Simulation summary

LDA on r2SCAN geometries predicts that the (111) intrinsic stacking fault in InSb (indium(III) antimonide) (space group F-43m) (in-plane biaxial strain of −2% (negative = compressive)) has a −eΔφ across the fault, going toward the cation face (φ = electrostatic potential) of -0.015 eV.
PBEsol on r2SCAN geometries gives the (111) ESF in GaSb (gallium antimonide) (space group F-43m) a −eΔφ across the fault, going toward the cation face (φ = electrostatic potential) of -0.017 eV.
HSE06 on r2SCAN geometries predicts that the inclusion of four hexagonally stacked layers on (111) in CdS (space group F-43m) (both faces together) has a −eΔφ across the fault, going toward the cation face (φ = electrostatic potential) of 0.156 eV.
HSE06 on r2SCAN geometries gives the (111) ESF in SiC (silicon carbide) (space group F-43m) a −eΔφ across the fault, going toward the cation face (φ = electrostatic potential) of 0.257 eV.
HSE06 on r2SCAN geometries gives the (111) ESF in GaN (gallium(III) nitride) (space group F-43m) a −eΔφ across the fault, going toward the cation face (φ = electrostatic potential) of 0.192 eV.
LDA on r2SCAN geometries predicts that the extrinsic stacking fault on (111) in AlAs (space group F-43m) has a −eΔφ across the fault, going toward the cation face (φ = electrostatic potential) of 0.045 eV.
PBEsol on r2SCAN geometries predicts that the four-layer ABAB-stacked (hexagonal) inclusion on (111) in CdTe (cadmium telluride) (space group F-43m) (both interfaces combined) has a −eΔφ across the fault, going toward the cation face (φ = electrostatic potential) of 0.017 eV.
PBEsol on r2SCAN geometries predicts that the (111) intrinsic stacking fault in BAs (boron arsenide) (space group F-43m) (in-plane biaxial strain of −2% (negative = compressive)) has a −eΔφ across the fault, going toward the cation face (φ = electrostatic potential) of -0.045 eV.
LDA on r2SCAN geometries gives the (111) CTB in ZnTe (zinc telluride) (space group F-43m) (rotation-type twin, normal tensile strain ε_⊥ = 3%, enthalpy at the fixed stress of that strain) a −eΔφ across the fault, going toward the cation face (φ = electrostatic potential) of -0.012 eV.
HSE06 on r2SCAN geometries gives the intrinsic stacking fault on (111) in InAs (space group F-43m) (under 2% compressive biaxial strain in the plane) a −eΔφ across the fault, going toward the cation face (φ = electrostatic potential) of 0.017 eV.
LDA on r2SCAN geometries gives the (111) CTB in BN (boron nitride) (space group F-43m) (rotational twin, under 2% in-plane biaxial compression) a −eΔφ across the fault, going toward the cation face (φ = electrostatic potential) of 0.020 eV.
LDA on r2SCAN geometries predicts that the (111) intrinsic stacking fault in GaP (gallium(III) phosphide) (space group F-43m) (ε_∥ = +2% (biaxial, in-plane, tension positive)) has a −eΔφ across the fault, going toward the cation face (φ = electrostatic potential) of -0.008 eV.